Calculated properties

Calculations on B8GdY (Cmmm) with r²SCAN yield an average atomic basin volume of gadolinium from Bader analysis of 15.6 Å3, an average atomic basin volume of yttrium from Bader analysis of 14.0 Å3 and an average atomic basin volume of boron from Bader analysis of 9.1 Å3.
With r²SCAN, we obtain for Ca2(O2)Cl3 (C2/m) a calculated energy gap of 1.87 eV.
With r²SCAN, we obtain for TaW (P4/nmm) a shortest W–W distance of 2.74 angstrom and a minimum tantalum–tungsten bond distance d_min of 2.80 angstrom.
Calculations on La2InSn2 (P4/mbm) with r²SCAN yield a real part of the dielectric function at 633 nm of 1.8 and an imaginary permittivity ε″ at 633 nm of 23.
With r2SCAN+U, we obtain for Co2O5Sr2 (P1) an effective mass of electrons of 1.50 m_0.
Calculations on Ca6Ge2O (Fm-3m) with r²SCAN yield a compression modulus of 46 GPa.
With r2SCAN+rVV10, we obtain for Pt2RhTe6 (C2/m) an unscreened Drude plasma frequency ħω_p of 2.43 eV, a minimum unscreened plasma energy over polarizations of 2.02 eV, a lowest plasmon energy of 18.50 eV, a solar absorptivity of the opaque material of 52 %, a fraction of daylight transmitted by a 10-nm-thick film of 24 % and a hyperbolic window width of 0.00 eV.
With r²SCAN, we obtain for CaLaPdRh (Amm2) a modulus of the lanthanum nuclear quadrupole coupling e²Qq/h of 9.98 MHz, a La NQR frequency ν_NQR (highest line) of 2.13 MHz, a Rh-site V_zz of -6.95 ×10²¹ V/m², a Rh-site field-gradient asymmetry parameter of 0.82, a Pd-site V_zz of -6.47 ×10²¹ V/m² and a Pd-site field-gradient asymmetry parameter of 0.97.